At the PBEsol level, the Σ5 (210)[001] symmetric tilt grain boundary in CsCl-type NiAl (loading along the GB normal at 0 K, no Poisson relaxation, 88-site bicrystal cell, narrowest dimension 5.7 Å, GB separation 14 Å, cutoff 450 eV, strain from clean bicrystal length L0, σ > 0 in tension) shows a normal stress under 14.25% tensile strain of 20.2 GPa.